Relaxed structures from a DFT study of interstitial O near the interface of amorphous SiO2 on amorphous InGaZnO4 (model 2)

They can include metastable forms and reference structures, such as a clean host or a free molecule. Learned potentials proposed many of the starting structures, and made any amorphous part.

A periodic cell (Ga20In20O151Si35Zn20, charge +1, net moment 1 μB), relaxed in r2SCAN:
246
Lattice="11 0 0 0 11 0 0 0 26.7144" pbc="T T T"
O 3.503 9.087 0.145
In 10.997 9.126 0.111
Zn 9.094 1.32 0.279
O 7.169 1.813 0.264
In 8.467 6.028 0.292
Zn 10.773 3.677 0.627
O 7.278 4.223 0.592
Zn 5.977 0.46 0.807
O 6.648 7.072 0.804
O 6.836 9.69 0.756
O 9.743 10.65 1.037
Ga 2.612 10.576 1.108
Zn 2.631 7.59 1.219
O 9.652 7.891 1.304
O 4.342 0.125 1.702
Zn 2.444 2.615 1.698
O 3.907 6.273 1.702
O 1.448 9.262 1.818
O 9.655 2.561 1.905
O 1.1 4.135 2.014
O 1.722 0.909 2.206
O 9.17 5.407 2.209
In 8.382 9.341 2.282
Zn 10.66 0.786 2.434
In 7.846 3.487 2.502
Zn 10.649 6.758 2.511
In 5.676 6.664 2.613
O 3.558 3.37 3.011
O 1.47 6.928 2.952
In 2.778 5.275 3.183
O 6.65 2.048 3.41
Ga 4.645 10.328 3.371
O 7.459 7.67 3.459
Ga 1.681 8.673 3.638
O 8.985 10.895 3.575
In 10.971 3.628 3.683
O 6.743 5.095 3.651
O 3.583 8.836 3.68
O 6.446 10.208 3.709
Ga 8.473 5.998 3.92
Zn 4.858 2.445 4.025
Zn 1.987 0.93 4.288
O 0.189 1.68 4.256
O 4.424 6.277 4.422
O 3.941 0.644 4.473
Ga 7.383 0.705 4.46
O 9.131 4.112 4.457
O 10.019 6.832 4.516
O 0.924 10.075 4.629
Zn 10.16 0.12 5.127
O 1.515 4.673 5.055
Zn 6.916 8.684 5.117
Ga 5.728 5.16 5.338
Ga 3.741 7.747 5.448
O 1.822 7.83 5.534
O 4.587 3.655 5.633
O 8.721 1.327 5.701
O 5.075 9.024 5.956
Ga 2.755 3.658 6.095
In 0.265 6.34 6.131
O 6.668 6.736 6.116
O 8.322 9.587 6.111
O 6.262 0.969 6.197
O 2.357 1.832 6.222
In 9.073 3.298 6.438
O 7.06 4.234 6.404
In 4.372 0.053 6.482
Ga 1.113 9.489 6.468
O 10.999 10.996 6.911
O 3.996 6.695 7.02
Zn 6.154 2.706 7.234
O 9.564 5.332 7.161
O 2.719 9.919 7.241
Zn 7.917 0.377 7.32
Ga 7.745 5.804 7.33
Ga 0.913 1.511 7.392
O 10.886 8.335 7.439
O 10.896 3.031 7.464
Zn 5.594 7.75 7.493
Ga 9.059 8.829 7.584
O 2.811 4.12 7.87
O 8.018 2.273 8.124
O 1.085 6.101 8.172
Ga 2.988 5.966 8.346
O 8.187 7.412 8.367
O 4.464 0.628 8.544
Zn 0.061 4.502 8.739
Zn 3.376 2.511 8.821
O 8.387 10.121 8.791
O 5.415 3.065 8.978
O 5.426 8.754 9.041
O 1.712 1.434 9.052
O 7.197 5.234 9.063
Ga 0.67 7.817 9.222
In 3.547 9.723 9.156
O 2.586 7.752 9.528
Ga 8.602 2.68 9.822
O 4.175 5.749 9.793
Ga 8.723 6.156 9.816
Ga 5.662 4.647 9.917
O 0.508 9.579 10.01
O 9.976 1.492 10.114
Zn 9.824 10.555 10.057
O 9.481 4.362 10.168
O 10.333 7.06 10.217
In 7.033 8.915 10.307
In 5.285 1.317 10.421
Ga 0.707 1.973 10.476
O 3.71 2.652 10.795
O 1.037 3.806 10.773
O 3.495 10.601 11.039
O 7.348 2.119 11.095
Ga 3.707 7.072 11.116
O 7.884 7.092 11.182
O 6.086 10.598 11.305
O 8.717 9.715 11.531
Ga 2.732 3.91 11.617
O 5.91 4.715 11.743
In 1.57 10.1 11.723
Zn 10.56 4.63 11.926
O 5.311 7.849 11.852
O 0.913 1.092 12.062
O 2.987 5.667 12.212
In 9.654 7.921 12.256
O 2.712 8.255 12.254
In 7.594 0.354 12.479
Zn 6.927 3.364 12.672
In 4.395 9.629 12.744
O 10.781 6.272 12.828
In 6.687 6.386 12.776
Zn 1.477 7.003 13.129
O 0.297 9.047 13.26
O 2.596 3.37 13.374
O 6.155 1.829 13.489
O 8.084 4.707 13.528
O 10.345 3.442 13.614
O 8.985 0.702 13.848
O 8.158 7.554 13.83
O 2.431 10.471 13.781
In 0.953 2.063 13.871
In 3.468 5.012 14.247
O 5.623 10.46 14.167
O 5.269 6.171 14.402
Si 1.127 9.82 14.461
Si 9.173 4.073 14.584
Si 5.605 0.97 14.765
O 0.163 0.033 14.99
O 2.155 6.443 15.015
Si 9.52 10.957 15.148
O 4.144 1.48 15.263
O 8.95 9.47 15.334
O 8.298 3 15.433
Si 8.141 8.084 15.359
O 3.998 8.179 15.606
O 1.634 2.449 15.71
Si 5.278 7.189 15.703
O 1.415 8.854 15.715
O 9.832 4.999 15.763
O 6.568 8.121 15.778
O 6.601 1.122 16.047
Si 2.488 7.692 16.01
Si 3.146 2.366 16.16
O 3.866 3.935 16.156
O 9.191 0.763 16.499
Si 7.986 1.833 16.501
O 8.816 7.206 16.515
O 5.081 6.173 16.952
Si 9.357 5.81 17.092
Si 4.634 4.698 17.43
O 2.477 7.376 17.577
O 3.114 1.912 17.698
O 5.898 3.838 17.863
O 8.204 5.033 17.923
O 7.969 2.39 18.016
O 10.505 6.162 18.175
O 0.673 0.776 18.413
Si 7.375 3.792 18.534
O 3.612 4.768 18.652
Si 1.966 1.727 18.818
Si 2.543 7.836 19.128
O 1.366 3.145 19.306
O 2.926 9.392 19.297
O 9.729 9.8 19.279
Si 10.786 0.028 19.561
Si 10.808 6.529 19.73
O 1.121 7.458 19.777
O 3.655 7.009 19.945
O 2.812 0.981 19.992
O 7.319 3.823 20.146
Si 3.754 5.417 20.14
O 9.946 1.129 20.429
Si 2.488 10.462 20.445
O 0.037 5.117 20.519
O 9.666 7.436 20.468
O 0.893 10.36 20.547
Si 9.238 8.993 20.643
Si 1.199 3.988 20.677
O 5.182 5.148 20.773
O 2.576 4.774 21.024
O 7.655 9.044 21.048
Si 6.429 4.363 21.392
O 0.947 2.899 21.843
Si 9.409 0.577 21.865
O 9.804 9.955 21.887
O 3.116 10.15 21.875
O 7.786 0.546 21.97
O 7.27 5.46 22.232
O 5.9 3.181 22.334
Si 7.207 10.04 22.282
O 5.621 9.959 22.38
Si 4.245 10.594 22.923
O 4.402 1.183 23.009
O 10.061 1.492 23.025
Si 0.452 2.307 23.246
O 9.545 4.94 23.428
Si 8.222 5.845 23.44
O 8.754 7.358 23.427
Si 5.117 2.509 23.575
O 7.798 9.704 23.77
O 1.42 1.311 24.097
O 3.895 3.461 24.14
O 0.426 3.538 24.289
O 0.837 6.099 24.269
Si 8.83 8.648 24.421
O 3.833 10.016 24.373
Si 10.723 4.951 24.525
O 6.061 2.163 24.843
O 7.031 4.179 24.796
O 3.137 7.459 24.758
O 10.249 9.157 24.904
O 7.47 5.605 24.951
Si 3.948 8.742 25.348
Si 1.984 6.482 25.356
O 5.532 8.38 25.423
Si 1.295 1.392 25.722
Si 3.522 3.696 25.694
O 8.088 8.056 25.782
O 2.685 5.075 25.865
O 10.148 5.028 26.063
Si 6.484 3.221 26.164
O 10.888 1.958 26.308
O 2.504 2.467 26.298
O 1.568 10.913 26.31
Si 6.672 8.364 26.538
O 4.875 3.571 26.592
O 1.25 7.253 26.579

A periodic cell (Ga20In20O151Si35Zn20, charge -1, net moment 1 μB), relaxed in r2SCAN:
246
Lattice="11 0 0 0 11 0 0 0 26.7144" pbc="T T T"
In 8.47 5.769 0.035
O 3.57 9.11 0.142
In 0.032 9.176 0.081
O 6.43 1.71 0.721
Zn 10.874 3.731 0.684
O 7.186 4.074 0.721
O 6.701 6.769 0.768
O 6.877 9.404 0.9
O 9.832 10.75 0.906
Zn 5.902 0.005 0.985
Zn 2.673 7.66 1.208
Ga 2.621 10.634 1.159
O 9.812 7.983 1.322
In 5.49 5.17 1.577
O 3.776 6.179 1.571
O 9.637 2.502 1.683
Zn 2.577 2.703 1.734
O 1.454 9.339 1.8
O 4.271 10.967 1.906
O 9.271 5.338 1.959
O 1.183 4.136 2.13
O 1.76 1.044 2.173
Zn 10.745 6.654 2.304
In 8.524 9.274 2.341
Zn 10.64 0.888 2.396
In 7.888 3.156 2.576
O 4.021 3.605 2.638
O 1.513 6.993 2.873
In 2.803 5.35 3.236
O 6.688 5.014 3.433
O 8.987 10.923 3.515
O 6.624 1.934 3.588
Ga 8.487 5.893 3.633
O 7.971 7.665 3.642
Ga 1.621 8.707 3.615
Ga 4.615 10.198 3.556
In 10.994 3.859 3.846
O 3.482 8.78 3.772
O 6.431 10.096 3.775
Zn 4.807 2.375 3.956
O 0.189 1.814 4.207
Zn 1.932 0.932 4.266
O 8.967 3.917 4.298
O 10.311 6.12 4.309
O 3.882 0.644 4.503
Ga 7.382 0.557 4.546
O 4.263 6.179 4.525
O 0.922 10.119 4.616
Zn 10.175 0.252 5.092
O 1.64 4.646 5.082
Ga 5.722 5.161 5.129
Zn 6.922 8.535 5.057
Ga 3.675 7.713 5.443
O 1.705 7.837 5.541
O 4.591 3.585 5.551
O 8.651 1.293 5.735
O 4.997 9.037 5.935
Ga 2.819 3.628 6.136
In 0.274 6.341 6.136
O 6.563 6.732 6.087
O 8.205 9.584 6.131
O 6.169 0.929 6.307
O 2.36 1.817 6.297
O 7 4.253 6.326
In 8.959 3.249 6.361
In 4.282 0.067 6.525
Ga 1.06 9.511 6.46
O 10.97 0 6.929
O 9.495 5.324 7.097
O 3.861 6.843 7.124
Zn 6.072 2.733 7.172
Ga 7.661 5.8 7.271
O 2.648 9.911 7.288
Zn 7.831 0.4 7.35
Ga 0.864 1.521 7.401
O 10.838 3.043 7.364
O 10.822 8.337 7.449
Zn 5.537 7.803 7.451
Ga 8.999 8.854 7.564
O 2.83 4.136 7.893
O 7.992 2.317 8.129
O 1.018 6.09 8.196
O 8.149 7.406 8.328
Ga 2.93 5.964 8.384
O 4.37 0.611 8.61
Zn 10.867 4.534 8.593
O 8.345 10.122 8.821
Zn 3.309 2.503 8.862
O 5.374 3.069 8.96
O 7.139 5.25 9.036
O 1.617 1.477 9.087
O 5.39 8.733 9.066
Ga 0.608 7.821 9.223
In 3.509 9.687 9.173
O 2.506 7.741 9.606
Ga 8.561 2.715 9.797
O 4.112 5.741 9.844
Ga 8.65 6.188 9.78
Ga 5.609 4.643 9.892
Zn 9.804 10.587 10.034
O 9.453 4.398 10.139
O 0.449 9.57 10.05
O 9.915 1.521 10.189
O 10.271 7.069 10.229
In 7.013 8.965 10.285
In 5.285 1.349 10.379
Ga 0.651 1.995 10.531
O 3.693 2.634 10.843
O 1.021 3.79 10.901
O 7.324 2.153 11.098
O 3.451 10.554 11.068
Ga 3.65 7.071 11.154
O 7.836 7.129 11.165
O 6.065 10.631 11.317
O 8.702 9.741 11.543
Ga 2.732 3.888 11.669
O 5.892 4.732 11.73
In 1.536 10.085 11.744
Zn 10.548 4.677 11.894
O 5.257 7.851 11.893
O 0.879 1.075 12.101
In 9.628 7.941 12.228
O 2.953 5.658 12.266
O 2.672 8.244 12.325
In 7.615 0.401 12.44
Zn 6.9 3.386 12.662
In 6.655 6.407 12.754
In 4.378 9.645 12.756
O 10.733 6.293 12.853
Zn 1.433 7.002 13.17
O 0.268 9.052 13.307
O 2.624 3.36 13.443
O 6.188 1.835 13.51
O 8.069 4.721 13.53
O 10.341 3.455 13.615
O 8.132 7.568 13.823
O 2.42 10.48 13.816
O 8.981 0.728 13.853
In 0.95 2.082 13.884
O 5.606 10.46 14.196
In 3.461 5.034 14.271
O 5.276 6.167 14.424
Si 1.119 9.827 14.488
Si 9.169 4.089 14.57
Si 5.618 0.974 14.768
O 0.153 0.036 15.021
O 2.143 6.446 15.074
Si 9.512 10.973 15.144
O 4.156 1.498 15.248
Si 8.14 8.096 15.348
O 8.917 9.497 15.33
O 8.299 3.026 15.442
O 4.006 8.183 15.618
O 1.631 2.428 15.744
O 9.849 5.014 15.745
Si 5.284 7.19 15.715
O 6.579 8.111 15.814
O 1.421 8.868 15.751
Si 2.497 7.709 16.039
O 6.6 1.141 16.066
Si 3.155 2.362 16.153
O 3.865 3.938 16.179
O 9.189 0.776 16.501
Si 7.99 1.852 16.5
O 8.865 7.238 16.493
O 5.079 6.181 16.97
Si 9.392 5.836 17.068
Si 4.652 4.697 17.437
O 2.519 7.413 17.613
O 3.17 1.867 17.682
O 5.933 3.852 17.848
O 8.226 5.071 17.891
O 8.002 2.417 18.014
O 10.543 6.172 18.156
O 0.733 0.743 18.435
Si 7.413 3.826 18.514
O 3.66 4.756 18.681
Si 2.028 1.701 18.81
O 1.438 3.139 19.249
Si 2.591 7.833 19.173
O 9.823 9.761 19.302
O 2.993 9.381 19.381
Si 10.851 0.006 19.595
Si 10.851 6.506 19.721
O 1.163 7.439 19.799
O 2.881 0.98 19.996
O 3.7 6.99 19.977
O 7.381 3.879 20.119
Si 3.803 5.398 20.171
O 9.992 1.094 20.452
O 0.087 5.077 20.47
O 9.71 7.401 20.465
Si 2.556 10.478 20.505
Si 1.25 3.952 20.638
O 0.963 10.373 20.598
Si 9.308 8.962 20.667
O 5.223 5.126 20.815
O 2.611 4.747 21.029
O 7.724 9.045 21.038
Si 6.543 4.426 21.399
O 1.008 2.808 21.744
Si 9.506 0.541 21.911
O 9.879 9.915 21.909
O 7.886 0.526 22.034
O 3.166 10.216 21.951
O 7.38 5.527 22.199
O 5.683 9.992 22.28
Si 7.276 10.019 22.292
O 6.095 3.214 22.353
Si 4.363 10.63 22.941
O 4.548 1.222 23.004
O 10.206 1.442 23.052
Si 0.588 2.297 23.211
O 9.641 4.949 23.362
O 8.85 7.352 23.431
Si 5.228 2.571 23.542
Si 8.277 5.826 23.513
O 7.784 9.641 23.786
O 1.616 1.358 24.048
O 4.011 3.547 24.037
O 0.606 3.6 24.143
O 0.897 6.175 24.176
Si 10.833 4.969 24.435
O 4.07 10.054 24.41
Si 8.853 8.609 24.454
O 3.169 7.563 24.678
O 6.146 2.281 24.837
O 7.55 5.477 24.888
O 10.254 9.216 24.882
Si 2.02 6.578 25.276
Si 4.048 8.751 25.37
O 5.585 8.246 25.499
Si 3.623 3.823 25.585
Si 1.544 1.468 25.685
O 2.743 5.161 25.73
O 8.232 2.627 25.811
O 8.158 8.013 25.829
O 10.338 5.012 25.995
O 2.755 2.538 26.227
O 0.187 2.095 26.267
Si 6.559 2.879 26.342
O 1.78 10.987 26.257
O 5.015 3.856 26.447
O 1.303 7.321 26.515
Si 6.729 8.129 26.616
Zn 9.367 1.351 26.707

A periodic cell (Ga20In20O151Si35Zn20), relaxed in r2SCAN:
246
Lattice="11 0 0 0 11 0 0 0 26.7144" pbc="T T T"
O 3.604 9.08 0.144
In -0.001 9.184 0.145
Zn 10.989 3.85 0.523
O 7.252 1.348 0.6
O 7.205 3.83 0.655
O 6.756 6.651 0.83
O 10.168 10.975 0.839
Zn 6.066 0.03 1.024
O 6.837 9.276 1.014
Ga 2.764 10.661 1.083
Zn 2.622 7.668 1.15
Zn 2.67 2.803 1.605
In 5.458 5.136 1.63
O 9.881 8.264 1.645
O 3.781 6.322 1.712
O 9.921 2.723 1.809
O 1.545 9.424 1.753
O 9.216 5.452 1.871
O 4.418 10.983 1.865
O 1.261 4.206 2.045
Zn 10.953 1.049 2.197
O 1.971 1.101 2.167
Zn 10.619 6.683 2.37
In 7.959 2.808 2.453
In 8.287 9.134 2.619
O 4.035 3.647 2.669
O 1.425 7.046 2.792
In 2.728 5.37 3.251
O 6.589 4.944 3.447
O 6.551 1.768 3.475
Ga 1.584 8.758 3.546
Ga 4.617 10.167 3.517
O 8.855 10.933 3.495
In 10.918 3.802 3.644
Ga 8.381 5.7 3.603
O 7.909 7.481 3.841
O 3.436 8.803 3.802
O 6.415 9.948 3.84
Zn 4.797 2.377 3.952
O 0.208 1.756 4.071
O 8.875 3.814 4.195
O 10.301 5.953 4.23
Zn 1.981 0.931 4.291
O 3.927 0.605 4.504
Ga 7.308 0.489 4.603
O 4.177 6.159 4.574
O 0.867 10.13 4.578
Zn 10.159 0.243 4.951
O 1.581 4.596 5.034
Ga 5.651 5.123 5.135
Zn 6.821 8.425 5.21
Ga 3.59 7.713 5.457
O 1.613 7.822 5.481
O 4.558 3.543 5.567
O 8.678 1.253 5.707
O 4.957 8.982 5.99
Ga 2.765 3.609 6.109
In 0.26 6.254 6.085
O 8.166 9.544 6.131
O 2.294 1.796 6.229
O 6.426 6.654 6.175
O 6.2 0.881 6.277
In 8.946 3.242 6.304
O 6.986 4.206 6.295
Ga 0.996 9.485 6.435
In 4.289 0.011 6.526
O 10.914 0.002 6.839
O 9.458 5.297 7.007
O 3.72 6.848 7.133
Zn 6.068 2.702 7.178
O 10.803 3.026 7.326
Ga 7.627 5.75 7.274
O 2.596 9.887 7.251
Zn 7.883 0.373 7.363
Ga 0.819 1.498 7.374
O 10.788 8.331 7.449
Zn 5.414 7.706 7.538
Ga 8.962 8.81 7.574
O 2.78 4.106 7.869
O 7.968 2.286 8.095
O 0.948 6.053 8.174
O 8.123 7.346 8.309
Ga 2.848 5.927 8.406
O 4.334 0.588 8.579
Zn 10.825 4.495 8.591
Zn 3.276 2.49 8.849
O 8.31 10.079 8.824
O 5.339 3.039 8.943
O 7.112 5.195 9.031
O 1.586 1.461 9.051
O 5.319 8.721 9.088
Ga 0.555 7.807 9.219
In 3.425 9.673 9.166
O 2.447 7.705 9.603
Ga 8.527 2.682 9.786
O 4.082 5.725 9.827
Ga 8.611 6.158 9.79
Ga 5.572 4.612 9.896
O 0.418 9.564 10.041
O 9.896 1.493 10.131
O 9.426 4.367 10.116
Zn 9.748 10.553 10.07
O 10.221 7.061 10.225
In 6.94 8.928 10.324
In 5.237 1.321 10.38
Ga 0.625 1.97 10.514
O 3.662 2.635 10.819
O 0.993 3.77 10.877
O 7.29 2.121 11.079
O 3.404 10.549 11.054
Ga 3.62 7.052 11.159
O 7.793 7.095 11.166
O 6.011 10.614 11.311
O 8.643 9.711 11.555
Ga 2.695 3.876 11.673
O 5.873 4.709 11.722
In 1.492 10.072 11.751
Zn 10.532 4.646 11.907
O 5.234 7.843 11.883
O 0.842 1.068 12.093
In 9.59 7.914 12.241
O 2.93 5.644 12.27
O 2.646 8.233 12.319
In 7.537 0.362 12.477
Zn 6.902 3.371 12.651
O 10.721 6.276 12.838
In 6.621 6.38 12.769
In 4.329 9.632 12.765
Zn 1.407 7.003 13.202
O 0.243 9.03 13.31
O 2.586 3.348 13.438
O 6.155 1.845 13.504
O 8.05 4.703 13.539
O 10.319 3.443 13.626
O 8.105 7.542 13.823
O 2.385 10.468 13.81
O 8.932 0.694 13.856
In 0.921 2.06 13.898
O 5.604 10.471 14.157
In 3.41 5.02 14.297
O 5.228 6.164 14.412
Si 1.085 9.817 14.494
Si 9.152 4.081 14.592
Si 5.593 0.979 14.763
O 0.119 0.035 15.006
O 2.114 6.447 15.115
Si 9.475 10.948 15.149
O 4.123 1.48 15.232
O 8.918 9.455 15.333
Si 8.101 8.074 15.351
O 8.294 3.014 15.468
O 3.969 8.197 15.589
O 1.62 2.431 15.748
Si 5.242 7.198 15.697
O 9.833 5.018 15.757
O 6.53 8.132 15.773
O 1.384 8.868 15.761
O 6.57 1.142 16.061
Si 2.475 7.726 16.07
Si 3.143 2.349 16.16
O 3.866 3.921 16.185
O 9.149 0.744 16.506
Si 7.964 1.835 16.518
O 8.757 7.189 16.512
O 5.036 6.193 16.953
Si 9.387 5.832 17.095
Si 4.659 4.698 17.435
O 3.17 1.837 17.68
O 2.547 7.5 17.653
O 5.971 3.896 17.827
O 7.968 2.377 18.039
O 8.309 5.017 17.985
O 10.555 6.27 18.131
O 0.745 0.726 18.476
Si 7.42 3.799 18.556
O 3.682 4.732 18.691
Si 2.038 1.697 18.822
O 1.438 3.146 19.213
Si 2.635 7.849 19.235
O 9.853 9.771 19.37
O 3.061 9.378 19.529
Si 10.886 0.007 19.66
Si 10.858 6.541 19.713
O 1.199 7.432 19.835
O 2.899 1.009 20.019
O 3.754 6.962 19.982
O 7.33 3.819 20.161
Si 3.797 5.367 20.187
O 0.039 5.078 20.407
O 10.038 1.089 20.534
O 9.729 7.417 20.498
Si 1.213 3.971 20.588
Si 2.598 10.524 20.593
Si 9.334 8.974 20.732
O 1.005 10.384 20.663
O 5.151 4.988 20.911
O 2.547 4.787 21.006
O 7.752 9.091 21.103
Si 6.546 4.417 21.457
O 0.976 2.838 21.702
Si 9.595 0.53 22.003
O 9.925 9.896 21.99
O 7.367 5.64 22.098
O 3.187 10.389 22.071
O 7.982 0.557 22.167
O 5.709 10.17 22.232
Si 7.295 10.076 22.342
O 6.262 3.283 22.572
Si 4.435 10.758 23.018
O 10.349 1.396 23.14
O 4.632 1.338 23.228
Si 0.654 2.374 23.201
O 9.599 4.992 23.276
Si 8.246 5.88 23.433
O 8.853 7.396 23.475
Si 5.305 2.709 23.738
O 7.688 9.623 23.858
O 1.797 1.548 24.008
O 0.598 3.708 24.087
O 4.107 3.759 24.091
O 0.763 6.359 24.068
Si 10.795 5.067 24.338
Si 8.795 8.63 24.524
O 4.255 10.052 24.453
O 3.122 7.651 24.637
O 7.474 5.467 24.769
O 10.143 9.344 24.985
O 6.08 2.4 25.132
Si 1.896 6.724 25.17
Si 4.103 8.735 25.369
O 8.689 2.606 25.538
Si 1.807 1.614 25.636
Si 3.616 4.129 25.596
O 2.468 5.264 25.626
O 5.589 8.11 25.573
O 10.327 5.122 25.918
O 8.175 7.96 25.909
O 2.104 0.146 26.17
Si 7.252 2.575 26.23
O 2.929 2.717 26.229
Zn 9.701 1.278 26.324
O 0.451 2.19 26.284
O 4.813 4.489 26.534
O 1.228 7.452 26.459
In 8.354 5.546 26.621
Si 6.738 8.023 26.692

A periodic cell (Ga20In20O151Si35Zn20, charge -2), relaxed in r2SCAN:
246
Lattice="11 0 0 0 11 0 0 0 26.7144" pbc="T T T"
Zn 9.157 1.529 0.015
O 3.641 9.153 0.115
In 0.012 9.284 0.063
O 6.831 1.383 0.493
Zn 10.934 3.728 0.634
O 6.791 6.57 0.648
Zn 5.913 10.867 0.901
O 9.765 10.868 0.861
O 6.936 3.861 1.038
O 6.821 9.208 0.989
Ga 2.664 10.662 1.103
Zn 2.683 7.699 1.182
O 9.956 8.174 1.463
O 3.797 6.242 1.615
Zn 2.584 2.738 1.711
In 5.468 5.175 1.656
O 9.746 2.624 1.821
O 1.52 9.371 1.762
O 4.308 0.042 1.863
O 9.201 5.364 1.916
O 1.773 1.066 2.119
O 1.21 4.184 2.099
Zn 10.721 6.622 2.192
Zn 10.654 0.917 2.312
In 8.517 9.344 2.33
In 7.937 3.147 2.715
O 3.984 3.642 2.676
O 1.474 7.008 2.853
In 2.769 5.394 3.247
O 6.699 5.097 3.536
Ga 4.586 10.245 3.52
O 8.936 10.991 3.521
O 6.571 1.936 3.592
Ga 8.448 5.996 3.568
O 7.935 7.751 3.639
Ga 1.584 8.722 3.564
In 10.951 3.83 3.748
O 3.449 8.832 3.785
O 6.381 10.123 3.809
Zn 4.779 2.422 3.986
Zn 1.92 0.905 4.188
O 0.229 1.812 4.216
O 10.258 6.135 4.265
O 8.991 3.892 4.382
O 3.84 0.679 4.481
Ga 7.344 0.573 4.557
O 4.225 6.209 4.56
O 0.884 10.115 4.587
Zn 10.159 0.311 5.061
O 1.59 4.643 5.085
Zn 6.872 8.565 5.056
Ga 5.706 5.213 5.172
O 1.668 7.841 5.541
Ga 3.635 7.754 5.454
O 4.569 3.624 5.585
O 8.612 1.298 5.759
O 4.952 9.067 5.97
Ga 2.787 3.651 6.148
In 0.248 6.317 6.082
O 6.543 6.767 6.133
O 8.132 9.599 6.173
O 6.116 0.958 6.325
O 2.399 1.829 6.382
In 8.948 3.251 6.401
O 6.981 4.277 6.371
Ga 1.022 9.512 6.433
In 4.218 0.109 6.515
O 10.949 0.016 6.904
O 9.486 5.339 7.13
O 3.828 6.878 7.142
Zn 6.036 2.756 7.173
Ga 7.65 5.818 7.294
O 2.598 9.929 7.29
Zn 7.781 0.401 7.352
Ga 0.859 1.513 7.412
O 10.82 3.028 7.416
Zn 5.507 7.834 7.465
O 10.789 8.359 7.457
Ga 8.973 8.867 7.573
O 2.797 4.154 7.913
O 7.969 2.314 8.155
O 0.997 6.114 8.184
Ga 2.906 5.981 8.39
O 8.137 7.422 8.369
O 4.348 0.607 8.62
Zn 10.864 4.555 8.589
O 8.324 10.136 8.842
Zn 3.281 2.5 8.855
O 5.35 3.076 8.973
O 1.595 1.457 9.112
O 7.132 5.256 9.066
O 5.361 8.719 9.106
Ga 0.584 7.826 9.207
In 3.484 9.688 9.161
O 2.485 7.747 9.62
Ga 8.554 2.721 9.809
Ga 8.649 6.188 9.797
Ga 5.594 4.648 9.902
O 4.098 5.747 9.852
Zn 9.794 10.591 10.035
O 0.431 9.569 10.061
O 9.891 1.521 10.242
O 9.447 4.399 10.16
O 10.273 7.064 10.248
In 7.012 8.963 10.282
In 5.271 1.347 10.373
Ga 0.636 1.993 10.549
O 3.673 2.621 10.85
O 1.012 3.784 10.927
O 7.308 2.16 11.108
O 3.441 10.544 11.07
Ga 3.64 7.078 11.155
O 7.834 7.129 11.186
O 6.06 10.633 11.324
O 8.697 9.736 11.554
Ga 2.728 3.885 11.675
O 5.872 4.731 11.749
In 1.529 10.079 11.746
Zn 10.538 4.677 11.904
O 5.247 7.843 11.914
O 0.876 1.068 12.119
In 9.626 7.939 12.236
O 2.945 5.658 12.273
O 2.664 8.242 12.336
In 7.623 0.409 12.426
Zn 6.887 3.385 12.668
In 6.649 6.406 12.763
In 4.378 9.647 12.75
O 10.724 6.287 12.875
Zn 1.429 6.991 13.168
O 0.264 9.05 13.317
O 6.202 1.824 13.523
O 2.63 3.358 13.453
O 10.338 3.438 13.629
O 8.062 4.705 13.552
O 8.13 7.555 13.84
O 2.42 10.478 13.826
O 8.965 0.692 13.874
In 0.959 2.077 13.896
O 5.592 10.449 14.207
In 3.467 5.035 14.271
O 5.28 6.164 14.441
Si 1.12 9.821 14.495
Si 9.168 4.071 14.585
Si 5.622 0.962 14.772
O 0.155 0.028 15.034
O 2.143 6.438 15.078
O 4.165 1.506 15.242
Si 9.514 10.946 15.159
Si 8.138 8.077 15.366
O 8.947 9.46 15.362
O 8.307 3.005 15.463
O 4.002 8.179 15.627
Si 5.284 7.193 15.726
O 1.642 2.428 15.757
O 9.854 4.997 15.757
O 6.574 8.123 15.821
O 1.419 8.859 15.758
Si 2.495 7.699 16.044
O 6.6 1.118 16.076
Si 3.169 2.365 16.157
O 3.873 3.942 16.185
O 9.187 0.747 16.516
Si 7.991 1.825 16.513
O 8.824 7.194 16.516
O 5.084 6.186 16.985
Si 9.407 5.813 17.086
Si 4.678 4.691 17.438
O 2.525 7.391 17.615
O 3.201 1.857 17.68
O 5.977 3.854 17.803
O 8.288 5.024 17.949
O 8.002 2.376 18.03
O 10.578 6.188 18.139
O 0.769 0.724 18.414
Si 7.428 3.791 18.531
O 3.711 4.72 18.702
Si 2.058 1.682 18.807
O 1.467 3.122 19.239
Si 2.621 7.808 19.176
O 9.85 9.746 19.274
O 3.021 9.357 19.374
Si 10.878 10.99 19.571
Si 10.876 6.495 19.714
O 1.203 7.405 19.815
O 2.907 0.954 19.989
O 3.744 6.966 19.962
O 7.345 3.818 20.128
Si 3.828 5.375 20.189
O 10.022 1.093 20.408
O 0.086 5.052 20.441
O 9.743 7.398 20.45
Si 2.579 10.453 20.501
Si 1.258 3.937 20.626
O 0.985 10.351 20.573
Si 9.333 8.958 20.65
O 5.222 5.09 20.876
O 2.604 4.753 21.019
O 7.75 9.033 21.007
Si 6.569 4.41 21.433
O 1.015 2.795 21.727
O 7.886 0.528 21.946
Si 9.505 0.554 21.865
O 9.896 9.933 21.874
O 3.179 10.174 21.946
O 7.458 5.555 22.105
O 5.703 9.967 22.217
Si 7.296 10.02 22.255
O 6.166 3.23 22.439
O 4.563 1.206 22.902
Si 4.4 10.611 22.907
O 10.179 1.468 23.007
Si 0.567 2.305 23.197
O 9.664 5.03 23.373
O 8.868 7.433 23.373
Si 8.296 5.91 23.454
Si 5.25 2.51 23.561
O 7.813 9.694 23.753
O 1.575 1.354 24.038
O 4.012 3.49 24.015
O 0.59 3.613 24.113
O 0.974 6.167 24.163
Si 10.866 5.006 24.432
Si 8.881 8.661 24.446
O 4.16 10.033 24.383
O 3.231 7.556 24.681
O 7.471 5.601 24.772
O 10.299 9.268 24.839
O 6.082 2.101 24.858
Si 2.081 6.571 25.283
Si 4.133 8.734 25.36
O 5.647 8.186 25.51
Si 3.651 3.773 25.568
Si 1.488 1.472 25.676
O 2.816 5.147 25.729
O 8.234 8.096 25.83
O 8.208 3.066 25.889
O 10.395 5.053 25.993
O 2.712 2.531 26.214
O 1.746 10.983 26.234
O 0.129 2.093 26.251
Si 6.613 2.75 26.334
O 5.032 3.72 26.433
O 1.345 7.328 26.5
In 8.329 5.193 26.622
Si 6.819 7.994 26.605
